First-principles data

## TaTi3C4 in Cmmm
PBEsol results
Debye temperature from elastic wave velocities: 802.6 K

## monoclinic HfSe2Te2V in P2/m, cell parameters taken from HfZrSe2Te2
LDA results
net spin moment: 0.19 Bohr magnetons per atom